Within r2SCAN, half-Heusler CuMgSb (r2SCAN structure) is found to have a product of bulk resistivity and electron mean free path, ρ₀λ, for constant mean free path of 61.0 ×10⁻¹⁶ Ω m².

Within HSE06, Ru<sub>8</sub>La<sub>3</sub>B<sub>6</sub> (space group #69) (r2SCAN structure, axes a < b < c) is found to have a ρ₀λ product along a (constant mean free path approximation) of 14.0 ×10⁻¹⁶ Ω m², a ρ₀λ product along b (constant mean free path approximation) of 21.3 ×10⁻¹⁶ Ω m², a ρ₀λ product along c (constant mean free path approximation) of 23.0 ×10⁻¹⁶ Ω m² and a constant-mean-free-path ρλ (harmonic mean over the three principal axes) of 18.5 ×10⁻¹⁶ Ω m².

L12 Pb<sub>3</sub>La (space group #221) (r2SCAN structure) was studied in PBEsol, where its product of bulk resistivity and electron mean free path, ρ₀λ, for constant mean free path equals 10.8 ×10⁻¹⁶ Ω m².

Hg<sub>2</sub>Cs (space group #74) (r2SCAN structure, axes a < b < c) was studied in r2SCAN, where its ρ₀λ product along a (constant mean free path approximation) equals 24.2 ×10⁻¹⁶ Ω m², its ρ₀λ product along b (constant mean free path approximation) equals 30.3 ×10⁻¹⁶ Ω m², its ρ₀λ product along c (constant mean free path approximation) equals 35.5 ×10⁻¹⁶ Ω m² and its constant-mean-free-path ρλ (harmonic mean over the three principal axes) equals 29.3 ×10⁻¹⁶ Ω m².

Ni<sub>3</sub>Mg<sub>2</sub>Si (space group #166) (r2SCAN structure) was studied in HSE06, where its ρ₀λ product along a (constant mean free path approximation) equals 29.0 ×10⁻¹⁶ Ω m², its ρ₀λ product along c (constant mean free path approximation) equals 8.79 ×10⁻¹⁶ Ω m² and its constant-mean-free-path ρλ (harmonic mean over the three principal axes) equals 16.4 ×10⁻¹⁶ Ω m².

B2 ZnLa (r2SCAN structure) was studied in PBEsol (remark: the lattice has imaginary phonons at 295 K in one or more functionals), where its product of bulk resistivity and electron mean free path, ρ₀λ, for constant mean free path equals 11.4 ×10⁻¹⁶ Ω m².

D019 Al3Y (space group P63/mmc) was studied in LAK (remark: not checked against measurements), where its ρ₀λ product along a (constant mean free path approximation) equals 25.6 ×10⁻¹⁶ Ω m², its ρ₀λ product along c (constant mean free path approximation) equals 11.0 ×10⁻¹⁶ Ω m² and its orientation-averaged ρ₀λ figure of merit in the constant-mean-free-path approximation equals 17.8 ×10⁻¹⁶ Ω m².

Al<sub>2</sub>Zr<sub>3</sub> (space group #136) (r2SCAN structure) was studied in HSE06, where its ρ₀λ product along a (constant mean free path approximation) equals 22.6 ×10⁻¹⁶ Ω m², its ρ₀λ product along c (constant mean free path approximation) equals 11.7 ×10⁻¹⁶ Ω m² and its constant-mean-free-path ρλ (harmonic mean over the three principal axes) equals 17.2 ×10⁻¹⁶ Ω m².

RhZrP (space group #62) (r2SCAN structure, axes b < a < c) was studied in HSE06 (remark: its Fermi surface is small, so slight doping could change this greatly; this method found a gap on its coarse mesh, which may be false), where its ρ₀λ product along a (constant mean free path approximation) equals 278 ×10⁻¹⁶ Ω m², its ρ₀λ product along b (constant mean free path approximation) equals 232 ×10⁻¹⁶ Ω m², its ρ₀λ product along c (constant mean free path approximation) equals 248 ×10⁻¹⁶ Ω m² and its constant-mean-free-path ρλ (harmonic mean over the three principal axes) equals 251 ×10⁻¹⁶ Ω m².

Ca2Ni3Ge2 (space group Pmma) (r2SCAN structure, axes b < c < a) was studied in LAK, where its ρ₀λ product along a (constant mean free path approximation) equals 17.7 ×10⁻¹⁶ Ω m², its ρ₀λ product along b (constant mean free path approximation) equals 12.9 ×10⁻¹⁶ Ω m², its ρ₀λ product along c (constant mean free path approximation) equals 79.3 ×10⁻¹⁶ Ω m² and its constant-mean-free-path ρλ (harmonic mean over the three principal axes) equals 20.5 ×10⁻¹⁶ Ω m².

Within LAK, Al<sub>3</sub>Hf<sub>2</sub> (space group #43) (r2SCAN structure, axes c < a < b) is found to have a ρ₀λ product along a (constant mean free path approximation) of 20.3 ×10⁻¹⁶ Ω m², a ρ₀λ product along b (constant mean free path approximation) of 24.5 ×10⁻¹⁶ Ω m², a ρ₀λ product along c (constant mean free path approximation) of 13.8 ×10⁻¹⁶ Ω m² and a constant-mean-free-path ρλ (harmonic mean over the three principal axes) of 18.4 ×10⁻¹⁶ Ω m².

InNi<sub>2</sub>Sc (space group #225) was studied in HSE06 (remark: not checked against measurements; this method has a lower state, which isn't used), where its product of bulk resistivity and electron mean free path, ρ₀λ, for constant mean free path equals 9.06 ×10⁻¹⁶ Ω m².

Within HSE06, Bi<sub>2</sub>LaLi (space group #129) (r2SCAN structure) (remark: without dispersion, so weakly bound layers or chains may lie too far apart) is found to have a ρ₀λ product along a (constant mean free path approximation) of 22.1 ×10⁻¹⁶ Ω m², a ρ₀λ product along c (constant mean free path approximation) of 155 ×10⁻¹⁶ Ω m² and a constant-mean-free-path ρλ (harmonic mean over the three principal axes) of 31.0 ×10⁻¹⁶ Ω m².

Within HSE06, tetragonal Pt<sub>2</sub>Si (remark: not checked against measurements) is found to have a ρ₀λ product along a (constant mean free path approximation) of 17.9 ×10⁻¹⁶ Ω m², a ρ₀λ product along c (constant mean free path approximation) of 6.16 ×10⁻¹⁶ Ω m² and an orientation-averaged ρ₀λ figure of merit in the constant-mean-free-path approximation of 11.0 ×10⁻¹⁶ Ω m².

half-Heusler MgPtSb (space group F-43m) was studied in TASK (remark: not checked against measurements), where its product of bulk resistivity and electron mean free path, ρ₀λ, for constant mean free path equals 11.6 ×10⁻¹⁶ Ω m².

Within TASK, InPdLi<sub>2</sub> (space group #216) (remark: not checked against measurements) is found to have a product of bulk resistivity and electron mean free path, ρ₀λ, for constant mean free path of 9.14 ×10⁻¹⁶ Ω m².